First-principles data

According to r²SCAN+rVV10, the 180° domain wall on (100) in polar orthorhombic (Pca21) HfO2 (with the tetragonal pattern kept and the polar layers shifted by half a cell, strained across the polar axis by -3% along a and 0% along b) has a lav(Hf), domain interior of 2.129 Å, an average length of the bonds formed by Hf at the domain boundary of 2.167 Å and a mean bond length lav of Hf at the top of the barrier to domain-wall motion of 2.137 Å.
At the r²SCAN+rVV10 level, the 180° domain wall on (010) in polar orthorhombic (Pca21) Hf0.5Zr0.5O2 (with the tetragonal pattern reversed and the polar layers in register, which is locally Pbca, cations ordered in planes that alternate along c, at -2% biaxial strain across the polar axis) shows a lav(Hf), domain interior of 2.126 Å, a lav(Zr), domain interior of 2.142 Å, an average length of the bonds formed by Hf at the domain boundary of 2.125 Å, an average length of the bonds formed by Zr at the domain boundary of 2.140 Å, a mean bond length lav of Hf at the top of the barrier to domain-wall motion of 2.114 Å and a mean bond length lav of Zr at the top of the barrier to domain-wall motion of 2.129 Å.